PdNi2 (P-3m1), (10-10) surface, 6.7 Å film by vdW-DF2 -> E_vac − EF 5.28 eV
Sr2Ga2Al (C2/m), (010) surface plane, 4.6 Å thick layer by DFT-PBEsol -> E_vac − EF 2.54 eV
LaNiRhSn2 (P4/nmm), (100) surface plane, 4.4 Å thick layer by DFT-PBEsol -> E_vac − EF 3.75 eV
Ag5Cu4 (P-3m1), (10-10) surface plane, 9.6 Å thick layer by r2SCAN+SOC -> E_vac − EF 4.30 eV
Ba2Ca3Ag2 (C2/m), (001) surface, 8.8 Å film by optB86b-vdW -> E_vac − EF 2.90 eV
Pd7Ag2, (10-11) film, about 11 Å thick ({311} on the underlying cubic axes), with Li for the outermost Ag by DFT-PBEsol -> E_vac − EF 4.45 eV
NiAu2Zn2, (001)-oriented slab, roughly 11 angstroms thick, using the ordered phase's crystallographic axes, outermost zinc atoms replaced by lithium by DFT (LDA) -> E_vac − EF 3.22 eV
CaNbRh2, (110)-oriented slab, roughly 9 angstroms thick, using the ordered phase's crystallographic axes, outermost calcium atoms replaced by strontium by DFT (LDA) -> E_vac − EF 3.45 eV
Ba2SrMg (P4mm), (110) surface plane, 9.0 Å thick layer by BEEF-vdW -> E_vac − EF 2.64 eV
FeCo3Ga2 (P4/mmm), (101) surface plane, 5.4 Å thick layer by DFT-r2SCAN -> E_vac − EF 4.18 eV
uranium sesquinitride (P-3m1), (10-11) surface plane, 8.3 Å thick layer by DFT-PBEsol -> E_vac − EF 3.07 eV
SrAuSn2 (Cmcm), (001) surface plane, 9.3 Å thick layer by DFT-r2SCAN -> E_vac − EF 3.98 eV
W5Mo4 (C2/m), (100) surface plane, 4.7 Å thick layer by DFT-HSE06 -> E_vac − EF 4.18 eV
BaRh2In (R-3m), (11-20) surface plane, 9.2 Å thick layer by DFT-HSE06 -> E_vac − EF 3.20 eV
SnSeTe (C2/m), (110) surface plane, 7.6 Å thick layer by HSE12s+SOC (remark: doubtful: this k-mesh is coarse for a metal) -> E_vac − EF 4.99 eV
Ti4CuSi4 (C2/m), (010) surface plane, 5.4 Å thick layer by DFT (LDA) -> E_vac − EF 4.00 eV
Bi3Te4, I substituting for Te (6-fold site) in a sheet, 25% I by r2SCAN+D4 (remark: doubtful) -> E_vac − EF 4.43 eV
IrGaAl4 (I4_1/amd), (010) surface plane, 10.5 Å thick layer by DFT-PBEsol -> E_vac − EF 4.54 eV
Y6GeTe3Se2 (C2/m), (010) surface plane, 12.4 Å thick layer by HSE12s -> E_vac − EF 2.73 eV
AuAg2Sn (I-4m2), (100) surface plane, 4.3 Å thick layer by HISS (remark: doubtful) -> E_vac − EF 4.32 eV
Sc2ZrGa2, (101)-oriented slab, roughly 12 angstroms thick, using the ordered phase's crystallographic axes, outermost gallium atoms replaced by tin by HISS -> E_vac − EF 3.48 eV
Ag2CrO2, (10-10)-oriented slab, approx. thickness 10 Å, Na instead of the outermost Ag by DFT-HSE06 -> E_vac − EF 3.21 eV
Sr2AuCu (P21/m), (010) surface, 6.7 Å film by HSEsol+SOC -> E_vac − EF 2.83 eV
Ba5Ca (P4/mmm), (101) surface plane, 13.7 Å thick layer by vdW-DF2 -> E_vac − EF 2.70 eV